First-principles data

LDA gives Al$_{2}$PAs [Cm] (remark: doubtful: it includes the strain energy of another functional's geometry) a ΔE$_{f}$ of -0.55 eV atom⁻¹.

PBE+D3(BJ) gives HgZnS$_{2}$O$_{8}$ [Pm] (remark: doubtful: it includes the strain energy of another functional's geometry) a ΔE$_{f}$ of -1.26 eV atom⁻¹.

LDA gives WMoO6 [Pm] (remark: doubtful: it includes the strain energy of another functional's geometry) a ΔE$_{f}$ of -2.33 eV atom⁻¹.

LDA predicts that a 2D sheet of SbTaSe$_{4}$ [Cm] (number of layers: 1) (remark: doubtful: it includes the strain energy of another functional's geometry) has a ΔE$_{f}$ of -0.32 eV atom⁻¹.

LDA gives In3Ga5Te2Se2S4 [P3m1] (remark: doubtful: it includes the strain energy of another functional's geometry) a ΔE$_{f}$ of -0.50 eV atom⁻¹.

PBE gives hafnium titanium silicide (HfTiSi$_{4}$) [Amm2] a ΔE$_{f}$ of -0.56 eV atom⁻¹.

WC gives Ba$_{2}$CaPbZr$_{4}$O$_{12}$ [I4/mmm] (remark: doubtful: it includes the strain energy of another functional's geometry) a ΔE$_{f}$ of -3.21 eV atom⁻¹.

LDA predicts that a 2D sheet of tantalum tin sulfide (TaSnS$_{4}$) [P2/m] (number of layers: 1) (remark: doubtful: it includes the strain energy of another functional's geometry) has a ΔE$_{f}$ of -0.75 eV atom⁻¹.